Calculated properties

Calculations on an In atom (with a share of the trapped electrons; neighbours O at 2.14, 2.20 and 2.38 Å; nearest metal Zn at 2.75 Å; 3.74 Å from the defect) at an O vacancy holding one H (charge -1; as H on metal; the missing O was bonded to 2 In and 1 Ga; nearest metals Ga at 1.7 Å, In at 1.9 Å, Ga at 3.3 Å, Zn at 3.6 Å and In at 3.7 Å) in InGaZnO₄ (amorphous, low density, 4.75 g/cm³) with r2SCAN (remark: not checked against measurements; a learned potential made the glass; it may ionize in a larger cell; metals trap two of the electrons, and in HSE06 such forms are almost never as stable as charge +1; without the cell's charged background, about 0.2 eV higher per unit of positive charge; with the core hole its sign may differ) yield an initial-state In 1s binding energy relative to the average for indium in the defect-free film of -0.61 eV and a defect-induced initial-state shift in the In 1s binding energy of the same atom of -0.48 eV.